Calculated properties

crystal	system	method	remark	Zn 2p3/2 binding energy shift relative to the substrate peak [eV]
(0001) face of wurtzite-structure ZnO after hydroxylation, carrying 5.6 OH bridges per nm²	surface Zn atom (bonded to 3 O, and to O of the adsorbate; 1.3 Å below the adsorbate-free surface's top heavy atom) beside intact adsorbed H2O, adsorbed at a surface density of 0.92 × 10¹⁴ per cm²	PBEsol ΔSCF on r²SCAN+rVV10 geometries	the slab has an unscreened polarization field; the slab's own field lowers the top's lines by roughly 0.2 eV against the substrate's; a bond of the surface opens	0.31